First-principles data

Task: estimate the HSE06 hybrid DFT result for the (100) RbVF₄·2H₂O surface (C2/c) (a half-occupied layer of Rb termination above H, from the bulk band edges).
Answer: valence band maximum below the vacuum level 5.6 eV

Task: estimate the HSE06 hybrid DFT result for the (0001) GeAs₂Se₄ surface (R3̄m) (Se termination above As, from the bulk band edges).
Answer: electron affinity 4.4 eV

Task: estimate the r2SCAN+rVV10 result for the (100) surface of BaBi2O4 (C2/m) (ending in Bi over O).
Answer: perpendicular relaxation of the outermost bismuth atoms away from the slab's central plane 0.01 Å

Q: What does HSE06 hybrid DFT give for a random alloy of GeTe₀.₂₅Se₀.₇₅ (Pnma)?
A: The band gap from the valence band maximum to the conduction band edge near k = (0, 0.31, 0.23) is 1.41 eV, the band gap from the valence band maximum to the conduction band edge near k = (0, 0.38, 0) is 1.42 eV, the bandgap to the lowest conduction state at the zone-edge wave vector (0, 0.5, 0) is 1.58 eV and the band gap from the valence band maximum to the conduction band edge near k = (0, 0, 0.47) is 1.69 eV.

Task: estimate the r2SCAN meta-GGA result for the (210) InAl₃As₄ surface (P4̄3m) (a half-occupied layer of InAl termination above As).
Answer: perpendicular relaxation of the outermost aluminum atoms away from the slab's central plane -1.26 Å and perpendicular relaxation of the outermost indium atoms away from the slab's central plane -0.54 Å

Q: What does r2SCAN with HSE06 band edges give for a N-on-S substitution in Mg₂CdS₃ (Fdd2) (16b (0.0, 0.25, 0.37))?
A: The zero-phonon line (ZPL) for electron capture at q = 0 is 2.51 eV, the Franck–Condon shift for electron capture at charge 0 is 0.71 eV, the average phonon energy for electron capture in charge state 0 is 39 meV, the S (Huang–Rhys, lower bound) for e⁻ capture at q = 0 is 18.4, the classical electron capture barrier for charge state 0 is 1.14 eV and the PL peak position for radiative electron capture by the 0 charge state is 1.80 eV.

Q: What does HSE06 hybrid DFT give for an In-on-Ga substitution complexed with interstitial O in beta-gallium sesquioxide (remark: shallow levels aren't counted)?
A: The lowest stable charge state q_min is -2 e.

Task: estimate the r2SCAN meta-GGA result for the (001) Ca₃VN₃ surface (Cmcm) (Ca₃VN₃ termination above Ca₃VN₃).
Answer: γ_surf 1.0 J/m^2

Q: What does HSE06 hybrid DFT give for Sm on Cs's site in CsSm(CO3)2 (C2/c) (remark: further charges may be stable; 4f levels left out)?
A: The transition level ε(2+/0) measured from the VBM is 3.88 eV and the transition level ε(2+/0) measured down from the CBM is 2.17 eV.

Task: estimate the HSE06 hybrid DFT result for a Nb-on-Zr substitution complexed with a Sr-on-Zr substitution in monoclinic zirconium(IV) oxide (remark: shallow levels aren't counted).
Answer: lowest stable charge state q_min -3 e

Task: estimate the r2SCAN+rVV10 with HSE06 band edges result for a Sb-on-Sn substitution in wurtz-kesterite Ag₂CdSnS₄ (defect formation energy minimized over growth conditions) (remark: further charges may be stable).
Answer: defect formation energy of the +1 charge state for E_F at the valence band edge -0.20 eV, defect formation energy of the 0 charge state for E_F at the valence band edge 0.91 eV and defect formation energy of the -1 charge state for E_F at the valence band edge 1.91 eV

Q: What does r2SCAN with HSE06 band edges give for a Co-on-Sn substitution in scrutinyite-type tin(IV) oxide (remark: further charges may be stable)?
A: The zero-phonon line (ZPL) for electron capture at q = +1 is 1.85 eV, the Franck–Condon shift for electron capture at charge +1 is 0.56 eV, the average phonon energy for electron capture in charge state +1 is 64 meV, the S (Huang–Rhys, lower bound) for e⁻ capture at q = +1 is 8.7, the classical electron capture barrier for charge state +1 is 0.75 eV and the PL peak position for radiative electron capture by the +1 charge state is 1.29 eV.

Q: What does r2SCAN meta-GGA give for the (001) LaCoSb₂ surface (P4/nmm) (La termination above Sb)?
A: The workfunction is 2.3 eV.

Q: What does r2SCAN with HSE06 band edges give for a Co-on-Al substitution in CdAl₄As₄Se (R3m) (3a site at (0, 0, 0.4))?
A: The zero-phonon line (ZPL) for electron capture at q = 0 is 1.46 eV, the Franck–Condon shift for electron capture at charge 0 is 0.23 eV, the average phonon energy for electron capture in charge state 0 is 33 meV, the S (Huang–Rhys, lower bound) for e⁻ capture at q = 0 is 7.0, the classical electron capture barrier for charge state 0 is 1.62 eV and the PL peak position for radiative electron capture by the 0 charge state is 1.23 eV.

Q: What does r2SCAN with HSE06 band edges give for Ge on the Te site in MgGeTeO₆ (P3̄1c) (remark: further charges may be stable)?
A: The emission FWHM at 300 K for electron capture in charge state -1 is 0.70 eV.

Q: What does r2SCAN+U give for the (0001) Ca₄MnF₁₀ surface (R3̄m) (F termination above Ca, F, F, Ca, F and F)?
A: The perpendicular relaxation of the outermost fluorine atoms away from the slab's central plane is 0.01 Å.